Simulation summary

adsorbed Ti atom on the Si termination of C49 TiSi$_{2}$(021), ideal truncation of the bulk crystal | r²SCAN (remark: not checked against measurements; a lower path may exist; uses lower magnetic states in which it wasn't relaxed; another, rearranged cut of this plane is lower; this ideal face wouldn't be stable in equilibrium) | ν$_{0}$ across [100] from the Vineyard formula 5.7 THz | modulus of the imaginary normal-mode frequency at the saddle-point configuration, across [100] 1.9 THz
the Cu vacancy on fcc Cu(210), ideal cut | r²SCAN (remark: not checked against measurements; this ideal face wouldn't be stable in equilibrium) | hTST prefactor for jumps in the [001] direction 32 THz | imaginary frequency of the transition state for diffusion along [001] (absolute value) 1.8 THz
Si(ads) on the MnP-type NiSi(010) surface (Ni/Si termination), ideal truncation of the bulk crystal | r²SCAN (remark: not checked against measurements; its lowest form is Si on Ni's site plus Ni adatom; this ideal face wouldn't be stable in equilibrium) | ν$_{0}$ across [100] from the Vineyard formula 25 THz | modulus of the imaginary normal-mode frequency at the saddle-point configuration, across [100] 1.9 THz
Al adatom on the Al-terminated (210) surface of CsCl-type RhAl, bulk-truncated surface, most stable termination | r²SCAN (remark: not checked against measurements; uses lower magnetic states in which it wasn't relaxed) | ν$_{0}$ across [001] from the Vineyard formula 5.9 THz | modulus of the imaginary normal-mode frequency at the saddle-point configuration, across [001] 2.9 THz
Si monovacancy on C49 ZrSi$_{2}$(021) with Si termination, ideal truncation of the bulk crystal | r²SCAN (remark: not checked against measurements; another, rearranged cut of this plane is lower; this ideal face wouldn't be stable in equilibrium) | hTST prefactor for jumps in the [100] direction 20 THz | imaginary frequency of the transition state for diffusion along [100] (absolute value) 2.0 THz
Ni adatom on Ni/Si-terminated δ-Ni2Si(001), bulk-truncated surface, most stable termination | r²SCAN (remark: not checked against measurements; this ideal face wouldn't be stable in equilibrium) | ν$_{0}$ across [010] from the Vineyard formula 20 THz | modulus of the imaginary normal-mode frequency at the saddle-point configuration, across [010] 2.0 THz
Si vacancy on the Si/Ta-terminated (110) surface of CuAl$_{2}$-type Ta$_{2}$Si, bulk-truncated surface, most stable termination | r²SCAN (remark: not checked against measurements; its lowest form is Ta vacancy plus Ta on Si's site; this ideal face wouldn't be stable in equilibrium) | hTST prefactor for jumps in the [001] direction 11 THz | imaginary frequency of the transition state for diffusion along [001] (absolute value) 3.3 THz
Si adatom on Ni/Si-terminated fluorite NiSi2(110), ideal truncation of the bulk crystal | r²SCAN (remark: not checked against measurements; this ideal face wouldn't be stable in equilibrium) | hTST prefactor for jumps in the [$\bar{1}$10] direction 12 THz | imaginary frequency of the transition state for diffusion along [$\bar{1}$10] (absolute value) 1.6 THz